Calculated properties

the aqueous conversion of [Ce(C3H2O4)2(H2O)4] (square antiprismatic, singlet, ligand bound by 4 carboxyl O) to [Ce(C3H2O4)2(H2O)5] (tricapped trigonal prismatic, singlet, ligand bound by 4 carboxyl O), balanced by liquid water; ligand, in any protonation state: malonate by PBE0-D3(BJ)/SMD//B3LYP-D4 with no outer waters (remark: not checked against measurements) => standard Gibbs energy change at 25 °C 21.0 kJ/mol
dimolybdenum carbide (Pbcn, no. 60), Ga diffusion by exchange with a vacancy, on Mo's site, paired with a vacancy of Mo, axes a < c < b by r2SCAN (remark: not checked against measurements; activation energies built on it missed their lab check) => migration barrier (within the (010) plane) 2.99 eV, upper bound on the migration barrier (in all three dimensions) 3.10 eV, top of the highest hop in which the guest moves (above the lowest guest-vacancy pair) 0.78 eV
Fe_2/β-Si3N4(10-10) with surface NH2 and NH densities of 4.5 and 4.5 nm⁻², respectively, lowest flat-lying form by r²SCAN+rVV10 (remark: the flat form isn't level) => shortest Fe-Fe distance within the cluster 2.11 Å, shortest distance to a surface N atom 2.12 Å, net Bader charge on the cluster 0.01 e, net Hirshfeld spin moment on the cluster 6.0 μB, adhesion energy against the free cluster frozen in this shape (positive if bound) 1.75 eV
OH-terminated α-cristobalite SiO2(101), 4.9 single SiOH/nm², reaction O-Mn(C5H5)* + HCOOH → O-Mn(O2CH)* + CpH (co-reactant's ligand exchange; following O-H* + MnCp2 → O-Mn(C5H5)* + CpH; the grafted Mn is bonded to one O and one OH of the surface), 1.63 nm² cell by rev-vdW-DF2//r²SCAN+rVV10 (remark: not checked against measurements; the reference surface isn't in its lowest form; the reference surface relaxed to a lower form; the surface rearranged as it relaxed) => adsorption energy before reaction (negative if bound) -0.90 eV, reaction energy (from the separated reactants to the separated products) -0.45 eV, reaction energy (from the separated reactants to the separated products, at the best site found) -0.56 eV, reaction energy (from the separated reactants to the adsorbed products, before desorption) -1.06 eV, desorption energy of the gaseous product 0.61 eV
diamond (carbon), As–vacancy pair (AsC–VC), net spin 1 μB at charge 0 and 0 μB at charge -1 by HISS (remark: such values missed their lab check) => emission width at 0 K (electron capture at charge 0) 0.25 eV
Ag3Sn (Pmmn), D0a structure, axes b < c < a, in tension along [001], other stresses relaxed by r2SCAN (remark: not checked against measurements; in r2SCAN an instability sets in before the peak) => engineering tensile strain at the peak stress 20 %
S-adsorbed TiN(100) (θ = 8.4 S/nm², initially adsorbate-free surface), 0.71 nm² cell by r²SCAN+rVV10 (remark: a rebuilt layer, which a real surface needn't reach; the slab may be too thin) => mean Bader charge before the modification (surface Ti bonded to 1 S of the added atoms) 1.84 e, mean Bader charge after the modification (surface Ti bonded to 1 S of the added atoms) 2.02 e, mean length of the intact back bonds to N before the modification (surface Ti bonded to 1 S of the added atoms) 2.092 Å, mean length of the intact back bonds to N after the modification (surface Ti bonded to 1 S of the added atoms) 2.110 Å
bare Ge(100) in the p(2×2) buckled-dimer reconstruction, Cl atom (in Cl3Zr; bonded to Zr; one of 2 alike) of the adsorbed product of the step ZrCl4 → ZrCl3* + Cl*, coverage 0.78 per nm² by PBEsol ΔSCF on r²SCAN+rVV10 geometries (remark: its lab check passed, but had no case like this; the product may have lower forms) => core-level Cl 2p3/2 binding energy (from the vacuum level of the adsorbate-free surface, calibrated to one measured line) 203.10 eV
vertically stacked bilayer of HfSSe over HfSe2 (HfSSe ordered Se-Hf-S from below) in AbC AbC stacking, sites lettered from the bottom, anions in capitals, strained to a common lattice by optB86b-vdW (remark: not checked against measurements) => electrostatic potential step (vacuum above minus below) 30.5 mV, interlayer shear mode of rigid layers 16.1 cm-1, interlayer breathing mode of rigid layers 29.0 cm-1
initially bare rutile SnO2(110), after replacing 2.3 O per nm² by 2 Br each, 1.29 nm² cell by HSE06//r²SCAN+rVV10 (remark: sensitive to the slab's thickness) => shift of the vacuum level from the unmodified surface (against the potential deep in the slab) 0.06 eV
SiO2 on Si0.75Ge0.25(110) strained to Si, Si dangling bond (backed by three Si, a centre of the Pb family) near the interface, 0.9 Å into the Si0.75Ge0.25 from interface 1, total charge 0, reaction: Si-H + HF → Si-F + H2 by r²SCAN+rVV10 (remark: one path at one site in one model; not checked against measurements) => energy of the initial state relative to the neutral passivated site alone and HF in the gas -0.46 eV, energy of the transition state relative to the neutral passivated site alone and HF in the gas 1.17 eV, energy of the final state relative to the neutral passivated site alone and HF in the gas -0.98 eV, reaction energy from separated reactants to separated products -1.02 eV
monoclinic hafnium oxide, pair made of Ba on the Hf site and an O vacancy (BaHf–VO), charge -3, spin 1/2, on the O site with 3 Hf at a mean 2.08 Å, about C1 symmetry, nucleus: O with 3 Hf at 2.06 to 2.11 Å, 3.69 Å from the atom with the most spin by r²SCAN on HSE06 geometries => quadrupole coupling eQVzz/h of ¹⁷O 1.15 MHz, net spin on the atom (in its Voronoi cell) 0.070 electrons